Simulation summary

tetragonal Ga2TeS2 (space group I41md) by r²SCAN+rVV10 → largest squared coupling factor of the longitudinal thickness mode 0.3 %, d33,max 2.6 pC/N, maximum longitudinal piezoelectric constant e33 0.10 C m⁻², maximum piezoelectric voltage constant g33 39.4 mV m/N, piezoelectric d coefficient for hydrostatic loading 0.8 pC/N, largest shear piezoelectric strain constant 3.5 pC/N
rhombohedral CuGe2O3(PO4) (space group R3) by the Wannier-Mott model (on r²SCAN's masses and permittivity) → Wannier-Mott exciton binding energy 0.425 eV, a_exc (Wannier-Mott) 5.2 angstrom
rhombohedral Lu2SiCl2 (space group R-3m) by r²SCAN+D4 → average volume per atom 24.9 Å^3/atom
monoclinic BaB2C5 (space group C2) by DFT-PBEsol → mass density 3.46 g/cm³
hexagonal SrInPbH (space group P63mc) by DFT (r2SCAN) → computed bandgap energy 0.13 eV
HfTcSb (space group I4/mmm) by PBEsol with the coupling to phonons → Sommerfeld constant γ 5.43 mJ/(mol K²)
tetragonal LaYAc2Sb2 (space group P-4m2) by DFT-PBEsol → average volume per atom 33.2 Å^3/atom
cubic LaAu5 (space group F-43m) by r²SCAN+rVV10 → mass density 15.53 g/cm³, cohesive energy 4.40 eV atom⁻¹, DOS(EF) 0.48 per eV per atom
CuBO2 (space group I-42d) by r²SCAN, averaged at 300 K → direction-averaged hole mass 9.30 m0
rhombohedral potassium sodium hexafluorosilicate (space group R3) by DFT (r2SCAN) → electronic contribution to the dielectric constant 1.80, frequency of the lowest-lying optical mode 59 cm-1, frequency of the highest optical mode at the Γ point (LO–TO splitting included) 811 cm-1, Pekar factor 1/ε∞ − 1/ε_0 0.391
tetragonal BaScO2F (space group P4/mmm) by HSE06+D3 → computed bandgap energy 4.92 eV
Ca2Pd2Ge (space group Fdd2) by r²SCAN, for the best-conducting or the mean polarisation → energy of the first plasmon for the polarisation of highest conductivity or averaged over polarisations 10.82 eV
orthorhombic SnP2S6 (space group Pnn2) by r²SCAN+rVV10 → average volume per atom 22.0 Å^3/atom
orthorhombic Rb2SnP2 (space group Ibam), temperature: 300 by Boltzmann equation in r²SCAN → average lattice thermal conductivity at 300 K (r2SCAN) 0.93 W/m-K
orthorhombic CuSeS (space group Pca21) by r²SCAN, from the optical spectrum → ωp,intra 3.96 eV
rhombohedral Mg4HgO5 (space group R-3m), temperature: 300 by DFT (r2SCAN) → maximum directional lattice thermal conductivity at 300 K from the Boltzmann transport equation with r2SCAN 18.93 W/m-K, isotopically pure average lattice thermal conductivity at 300 K (r2SCAN, BTE) 15.87 W/m-K, Γ_4ph/Γ_total of heat-carrying phonons at 300 K (r2SCAN, BTE) 10 %, mean free path above which phonons carry half of the heat at 300 K (Boltzmann transport, r²SCAN) 21.6 nm
HAsO2 (space group P21) by r²SCAN+D4 → mass density 3.25 g/cm³
tetragonal YbRu2As2 (space group I4/mmm), wavelength: 633, thickness: 10 by DFT (r2SCAN) → lowest plasma energy Ep over electric-field directions 3.11 eV, ratio of the second-largest to the largest principal plasma energy 0.78, optical reflectivity at a wavelength of 633 nm 49 %, localised surface plasmon Q factor (−ε1/ε2) for 633 nm light 0.00, color coordinate L* 73, red–green coordinate a* 3
hexagonal Lu4PbC2Sb (space group P-6m2) by r²SCAN+rVV10 → average volume per atom 20.3 Å^3/atom
orthorhombic Be3WN4 (space group Pmn21) by DFT (r2SCAN) → computed smallest direct gap 3.67 eV
KBa (space group P-3m1) by DFT (r2SCAN) → E_f 0.02 eV atom⁻¹
ReNi4 (space group I4/m) by DFT-PBE → net magnetic moment μ 0.00 μB per atom
tetragonal Sr2AtIF2 (space group P4mm) by r²SCAN+rVV10 → average volume per atom 27.3 Å^3/atom
cubic Lu2MgSe4 (space group Fd-3m) by r²SCAN+rVV10, averaged at 300 K → direction-averaged hole mass 0.89 m0
orthorhombic YNiAl3 (space group Pnma) by DFT (r2SCAN) → ω_max(Γ) without LO-TO splitting 392 cm-1, frequency of the lowest-lying optical mode 95 cm-1, frequency of Y vibrating in phase with its periodic images 148 cm-1
PbBi2MgTe5 (space group P3m1) by hybrid DFT (HSE06) → computed smallest direct gap 1.33 eV
rhombohedral ScAl(BO3)2 (space group R-3) by DFT (r2SCAN) → average volume per atom 8.9 Å^3/atom
tetragonal RaAu2 (space group I41/amd) by anisotropic Eliashberg theory in PBEsol → superconducting transition temperature from anisotropic Eliashberg theory 0.0 K
K7Na3Cl10 (space group Cmmm) by DFT (r2SCAN) → mass density 2.01 g/cm³, decomposition energy ΔEd (compound minus competing phases) 36 meV atom⁻¹, cohesive energy 3.27 eV atom⁻¹; vs expt.: Na0.3K0.7Cl (alloy, Fm-3m): density 2.0117 g/cm³ (directly measured bulk density, includes Schottky defects)
wurtzite copper(I) iodide by hybrid DFT (HSE06) → E_f -0.38 eV atom⁻¹; vs expt.: CuI (F-43m): formation enthalpy -67.8 kJ/mol, or -0.351 eV/atom (298.15 K)
triclinic Cd2B5O9At·H2O (space group P1), wavelength: 1064 by at 1064 nm, r²SCAN carried to HSE06's gap by Miller's rule → maximum phase-matched d_eff at 1064 nm 2.32 pm/V, phase-matched figure of merit d_eff²/n³ at 1064 nm 0.84 pm²/V², Kurtz–Perry effective NLO coefficient dKP at a fundamental wavelength of 1064 nm 3.02 pm/V, largest second-harmonic d coefficient for all-parallel polarisations at a fundamental wavelength of 1064 nm 5.17 pm/V
rhombohedral antimony tribromide (space group R-3) by r²SCAN+rVV10 → wavenumber of the lowest optical phonon at the Γ point 39 cm-1, frequency of the highest optical mode at the Γ point (LO–TO splitting included) 234 cm-1, lowest principal static relative permittivity 4.55